IrNi4 (I4/mmm)
functional: r2SCAN
density: 12.36 g/cm³
energy above competing phases: 64 meV/atom
cohesive energy: 5.09 eV/atom
states at Fermi level: 1.34 per eV per atom

AlFH4Rb2 (P4/mmm)
functional: r2SCAN
shear modulus: 15 GPa
Young's modulus: 37 GPa

O5Ti2V (Cmcm)
functional: r2SCAN+U
bulk modulus: 190 GPa

C20H19O4NS (P1)
functional: r2SCAN+D4
bulk modulus: 11 GPa